{"compound": "tetragonal SrTiO3", "space_group": "I4/mcm", "system": "Ni on Ti's site, charge -1, spin 1/2, about C1 symmetry, nucleus: Ti with 6 O at 1.89 to 2.04 Å, 3.89 Å from the atom with the most spin", "method": "PBEsol on HSE06 geometries", "remark": "not checked against measurements; some of the distortion may be the host's own; the sign means little, as η is near 1", "e²qQ/h of ⁴⁷Ti [MHz]": 6.20}
{"compound": "beta-Si3N4", "space_group": "No. 176", "system": "Si_N–Ti_Si complex, charge +2, spin 3/2, on the N site with 3 Si at a mean 1.74 Å, about Cs symmetry, nucleus: Ti with 5 N at 2.34 to 2.75 Å and 3 Si at 2.56 to 2.66 Å, part of the defect and with the most spin", "method": "HSE06", "remark": "not checked against measurements; the ground state is unsure", "e²qQ/h of ⁴⁷Ti [MHz]": -26.3, "EFG asymmetry parameter η": 0.24}
{"compound": "rutile TiO2", "space_group": "No. 136", "system": "Ni_Ti defect, charge -2, spin 1, about D2h symmetry, nucleus: Ti with 6 O at 1.87 to 2.00 Å, 3.54 Å from the atom with the most spin, mean of 4 alike", "method": "PBEsol on HSE06 geometries", "remark": "not checked against measurements", "e²qQ/h of ⁴⁷Ti [MHz]": -21.0}
{"compound": "AlN", "system": "Ti_Al–Y_Al complex, charge 0, spin 1/2, about Cs symmetry, nucleus: Ti with 4 N at 1.96 to 2.05 Å, part of the defect and with the most spin", "method": "HSE06", "remark": "not checked against measurements", "e²qQ/h of ⁴⁷Ti [MHz]": -28.2, "EFG asymmetry parameter η": 0.02}
{"compound": "ferroelectric orthorhombic HfO2", "system": "Ti_Hf–O_i complex, charge -1, spin 1/2, about C1 symmetry, nucleus: Ti with 7 O at 1.86 to 2.44 Å, part of the defect, 2.96 Å from the atom with the most spin", "method": "HSE06", "remark": "not checked against measurements; this charge is never the stable one; the electron may be partly the host's own", "e²qQ/h of ⁴⁷Ti [MHz]": 39.6, "EFG asymmetry parameter η": 0.35}
{"compound": "4H-SiC", "space_group": "No. 186", "system": "O_C–Ti_Si complex, 4H polytype, charge -1, spin 1/2, on the hexagonal site of C and the quasi-cubic site of Si, about Cs symmetry, nucleus: Ti with 1 O at 2.04 Å, 3 C at 2.07 to 2.30 Å and 1 Si at 2.61 Å, part of the defect and with the most spin", "method": "HSE06", "remark": "not checked against measurements", "e²qQ/h of ⁴⁷Ti [MHz]": -25.7, "EFG asymmetry parameter η": 0.69}
{"compound": "HfZrO4", "space_group": "Pc", "system": "Sr on Hf's site next to Ti on Hf's site, polar orthorhombic phase, Hf and Zr in alternate (001) planes, charge -1, spin 1/2, about C1 symmetry, nucleus: Ti with 6 O at 1.77 to 2.22 Å, part of the defect, 3.87 Å from the atom with the most spin", "method": "PBEsol on HSE06 geometries", "remark": "not checked against measurements; this charge is never the stable one", "e²qQ/h of ⁴⁷Ti [MHz]": -36.6}